compound  system  functional  remark  optical permittivity along a  optical permittivity along b  optical permittivity along c
rock-salt MgO with 4 Be for Mg in 16 formula units  one quasi-random cell, (111) film at 0% biaxial strain, space group P1, pseudocubic axes a ≤ b ≤ c  GGA-PBEsol  the same calculation in PBEsol on the r2SCAN+rVV10 structure missed its lab check; for one orientation of the dopants  3.19  3.20  3.19
GdScO$_3$ perovskite  (001)-oriented film under -3% biaxial strain, space group P21/m, pseudocubic setting with a ≤ b  PBEsol on r2SCAN+rVV10 geometries  this method missed its lab check  4.96  4.69  4.96
a (001) superlattice of anatase TiO2 and ZrO2  3 and 1 cation planes in turn, stress-free, space group C2, the ideal anatase cell's axes a ≤ b  PBEsol on r2SCAN+rVV10 geometries  this method missed its lab check; its symmetry isn't settled  6.14  6.14  5.57
Ba-substituted perovskite SrTiO$_3$ (4 Ba on Sr sites per 8 formula units)  one quasi-random cell, (001) film clamped to the lattice of SrMoO3, space group Cc, pseudocubic axes a ≤ b  PBEsol on r2SCAN+rVV10 geometries  this method missed its lab check; for one orientation of the dopants  6.04  6.04  6.25
perovskite SrTiO3  (110) film at -2% biaxial strain, space group Imm2, pseudocubic axes a ≤ b  PBEsol on r2SCAN+rVV10 geometries  this method missed its lab check  6.32  6.32  6.32
Ca-substituted perovskite SrTiO$_3$ (2 Ca on Sr sites per 8 formula units)  1 SQS, SG Pmm2, stress = 0, pseudocubic a ≤ b ≤ c  GGA-PBEsol  the same calculation in PBEsol on the r2SCAN+rVV10 structure missed its lab check  6.20  6.18  5.84
LaAlO$_3$ perovskite  (110) film at -2% biaxial strain, space group Imma, pseudocubic axes a ≤ b  PBEsol on r2SCAN+rVV10 geometries  this method missed its lab check  4.83  4.84  4.77
SrHfO$_3$ perovskite  film orientation (001), biaxial strain +1%, space group Pnma (No. 62), pseudocubic frame with a ≤ b  GGA-PBEsol  the same calculation in PBEsol on the r2SCAN+rVV10 structure missed its lab check  4.46  4.46  4.41
perovskite LaScO3  (110) film at -2% biaxial strain, space group Pnma, pseudocubic axes a ≤ b  GGA-PBEsol  the same calculation in PBEsol on the r2SCAN+rVV10 structure missed its lab check  5.13  5.13  4.99
TiO$_2$ in the anatase structure  I41/amd film, (001) orientation, biaxial strain of +0.5%, a ≤ b along the ideal anatase axes  PBEsol on r2SCAN+rVV10 geometries  this method missed its lab check  6.89  6.89  6.32
rutile TiO$_2$ supercell (8 formula units) containing 2 oxygen vacancies and 2 Ca substituting for Ti  lowest arrangement found, stress-free, space group Amm2, the ideal rutile cell's axes a ≤ b  DFT-LDA  the same calculation in PBEsol on the r2SCAN+rVV10 structure missed its lab check; the rutile cell is probably only metastable; the rutile cell is partly reconstructed; its symmetry isn't settled  4.95  4.95  5.43
8-formula-unit anatase TiO$_2$ cell containing 2 substitutional Y_Ti and 2 interstitial H_i  most stable configuration found, fully relaxed cell, P1 symmetry, ideal anatase axes with a ≤ b  PBEsol on r2SCAN+rVV10 geometries  this method missed its lab check; the anatase cell is partly reconstructed  5.98  5.21  5.45
rutile TiO2 with 1 Er for Ti and 1 interstitial H in 8 formula units  lowest arrangement found, stress-free, space group P1, the ideal rutile cell's axes a ≤ b  DFT-LDA  the same calculation in PBEsol on the r2SCAN+rVV10 structure missed its lab check  6.42  6.50  7.26
perovskite SrTiO3 with 1 Zn for Sr in 4 formula units  stress-free, space group Pm, pseudocubic axes a ≤ b ≤ c  r2SCAN+rVV10  not checked against measurements; from finite fields, so perhaps 2-3% low  5.52  5.29  4.87
lead-doped TiO$_2$ anatase (1 Pb in place of titanium and 1 vacant oxygen site in 12 formula units)  most stable configuration found, fully relaxed cell, P1 symmetry, ideal anatase axes with a ≤ b  DFT-LDA  the same calculation in PBEsol on the r2SCAN+rVV10 structure missed its lab check; the anatase cell is partly reconstructed  6.39  6.56  5.91
periodic (001) heterostructure of alternating B1-phase MgO and BeO layers  4 and 2 cation planes in turn, stress-free, space group Pmn21, pseudocubic axes a ≤ b  DFT-LDA  the same calculation in PBEsol on the r2SCAN+rVV10 structure missed its lab check; the rock-salt cell is probably only metastable  3.17  3.17  3.19
Ba-substituted perovskite SrTiO$_3$ (4 Ba on Sr sites per 8 formula units)  one quasi-random cell, (110) film at +2% biaxial strain, space group Cc, pseudocubic axes a ≤ b  DFT-LDA  the same calculation in PBEsol on the r2SCAN+rVV10 structure missed its lab check; for one orientation of the dopants  6.19  6.19  5.81
Ca$_2$HfO$_4$ in the Ruddlesden-Popper structure  (001) epilayer with -2% biaxial strain, Pbca structure, axes follow the ideal RP unit cell, labeled so that a ≤ b  PBEsol on r2SCAN+rVV10 geometries  this method missed its lab check  4.07  4.07  4.03
rutile TiO2 with 1 Al for Ti and 1 interstitial H in 16 formula units  lowest arrangement found, stress-free, space group P1, the ideal rutile cell's axes a ≤ b  PBEsol on r2SCAN+rVV10 geometries  this method missed its lab check; the rutile cell can't hold a distortion that may lower it  6.76  6.85  8.13
Sr$_4$Ti$_3$O$_{10}$ in the Ruddlesden-Popper structure  stress-free, space group Cmce, the ideal Ruddlesden-Popper cell's axes a ≤ b  PBEsol on r2SCAN+rVV10 geometries  this method missed its lab check; its symmetry isn't settled  5.75  5.75  5.51
rutile TiO$_2$ supercell (8 formula units) with 1 Sn substituting for Ti  (110) film coherently strained to IrO$_2$, space group P1, ideal rutile axes with a ≤ b  GGA-PBEsol  the same calculation in PBEsol on the r2SCAN+rVV10 structure missed its lab check  6.91  6.92  7.66
rutile cell of 12 TiO$_2$ formula units with 2 Ti replaced with B and 1 O atom removed  lowest-energy config. found, stress = 0, SG P1, ideal rutile axes, a ≤ b  GGA-PBEsol  the same calculation in PBEsol on the r2SCAN+rVV10 structure missed its lab check; the rutile cell is partly reconstructed; the rutile cell can't hold a distortion that may lower it  6.12  6.12  6.75
8-formula-unit anatase TiO$_2$ cell containing 1 substitutional Gd_Ti and 1 interstitial H_i  most stable configuration found, fully relaxed cell, P1 symmetry, ideal anatase axes with a ≤ b  PBEsol on r2SCAN+rVV10 geometries  this method missed its lab check  5.90  6.23  5.65
perovskite-type SrTiO$_3$ in which gallium replaces 1 of the titanium atoms and fluorine replaces 1 of the oxygen atoms in 4 formula units  lowest-energy ordering sampled, stress-free Pm structure, pseudocubic axes labeled so that a ≤ b ≤ c  PBEsol on r2SCAN+rVV10 geometries  this method missed its lab check  5.47  5.41  5.06
rutile TiO2 with 2 Ga for Ti and 1 O vacancy in 16 formula units  lowest arrangement found, stress-free, space group Cm, the ideal rutile cell's axes a ≤ b  PBEsol on r2SCAN+rVV10 geometries  this method missed its lab check  6.46  6.46  7.83
rutile phase of TiO$_2$  C2/m phase, (111) film at 25% of the coherency strain on IrO$_2$, ideal rutile frame with a ≤ b  DFT-LDA  the same calculation in PBEsol on the r2SCAN+rVV10 structure missed its lab check  7.48  7.48  8.86
anatase TiO$_2$ supercell of 8 formula units with 1 Y and 1 V substituting for Ti  lowest-energy configuration found, zero stress, space group Cm, ideal anatase axes with a ≤ b  GGA-PBEsol  the same calculation in PBEsol on the r2SCAN+rVV10 structure missed its lab check; functionals give different space groups  6.56  6.21  5.47
aluminum-doped TiO$_2$ anatase (2 Al in place of titanium and 1 vacant oxygen site in 12 formula units)  most stable ordering identified (C2/m), optimized at zero stress, undistorted anatase axes labeled so that a ≤ b  DFT-LDA  the same calculation in PBEsol on the r2SCAN+rVV10 structure missed its lab check  5.85  5.63  5.61
rutile cell of 16 TiO$_2$ formula units with 2 Ti replaced with Al and 1 O atom removed  (001) epilayer, +2% biaxial strain, most stable atomic arrangement identified, sp. gr. Cm, ideal rutile crystal axes chosen so that a ≤ b  PBEsol on r2SCAN+rVV10 geometries  this method missed its lab check; the rutile cell can't hold a distortion that may lower it  6.00  6.00  7.60
rutile cell of 8 TiO$_2$ formula units with 1 Ti replaced with Mg and 1 O atom removed  (001) epilayer, 0% biaxial strain, most stable atomic arrangement identified, sp. gr. Cm, ideal rutile crystal axes chosen so that a ≤ b  PBEsol on r2SCAN+rVV10 geometries  this method missed its lab check  6.05  6.05  6.85
rutile cell of 8 TiO$_2$ formula units with 1 Ti replaced with Ca and 1 O atom removed  space group Cm, lowest-energy configuration sampled, fully relaxed at zero pressure, a ≤ b in the parent rutile frame  DFT-LDA  the same calculation in PBEsol on the r2SCAN+rVV10 structure missed its lab check  5.76  5.76  6.37
Sr$_5$Ti$_4$O$_{13}$ in the Ruddlesden-Popper structure  (001) film at -1% biaxial strain, space group Ccce, the ideal Ruddlesden-Popper cell's axes a ≤ b  PBEsol on r2SCAN+rVV10 geometries  this method missed its lab check  5.90  5.90  5.63